Calculated properties

compound  symmetry  case  method  bond angle Si-F-Si [degrees]
sinoite (disilicon dinitride oxide)  -  substitutional fluorine on the oxygen site adjacent to an oxygen vacancy defect, charge +1, C1 but nearly Cs symmetry, atom: the defect's F, with 2 Si as neighbours  r2SCAN  154
4H-SiC  P63mc  F on C's site next to P on Si's site, 4H polytype, charge 0, C1 symmetry, atom: the defect's F, with 2 Si as neighbours  r2SCAN  152